Calculated properties

At the RPBE//rev-vdW-DF2 level, H₂(ads) → 2 H(ads) on Ru(0001) covered with 5.9 C₂H₅ nm⁻² (in-plane cell area 1.02 nm²) (remark: getting through the layer probably has a higher barrier; no saddle, as the path falls straight to the products) shows a height of the proposed path's energy maximum above the individually adsorbed products of 1.12 eV and a peak energy of the proposed reaction pathway with respect to the gaseous reactant of 0.19 eV.
At the rev-vdW-DF2 level, the reaction Al(CH3)3* → Al(CH3)2* + CH3* on Al/Ni-terminated NiAl(110) precovered with 8.5 CO per nm² (in-plane cell area 0.94 nm²) (remark: this method missed its lab check on clean surfaces' barriers; the barrier may be far too high, as the top wasn't joined to the reactant; no saddle, as the path falls straight to the products) shows a height of the proposed path's energy maximum above the individually adsorbed products of 0.37 eV.